ScZnRhO4 (space group Imma), +0.75% biaxial strain in the (100) plane by r²SCAN (remark: without LO-TO splitting) -> highest Γ-point phonon frequency 643 cm-1
monoclinic NaLi3Be2S4 (space group No. 8), at p = 4 GPa by PET-OMAD-S (machine-learned potential) (remark: without LO-TO splitting) -> highest Γ-point phonon frequency 634 cm-1
HgInAsSe (space group R3m) by PET-OMAD-S (machine-learned potential) -> heat of formation -0.22 eV per atom
monoclinic Ra3Sr3SO5 (space group No. 8) by LDA (remark: doubtful) -> hole effective mass mh* harmonically averaged over directions 1.381 m_e
tetragonal vanadium monoxide (space group No. 129), +0.75% shear deformation between [100] and [001] by r²SCAN -> lowest zone-center optical phonon frequency (negative if imaginary) 117.6 cm-1
monoclinic Sr2SnSiO6 (space group No. 4) by GGA-PBEsol -> mean clamped-ion dielectric constant 3.335, mean long-wavelength refractive index 1.826
hexagonal ordered CdS0.5Se0.5 (space group No. 186) by GGA-PBEsol -> volume per atom 26.4 Å³/atom
triclinic BaB2SiSe6 (space group No. 1) by HSE -> volume per atom 22.8 Å³/atom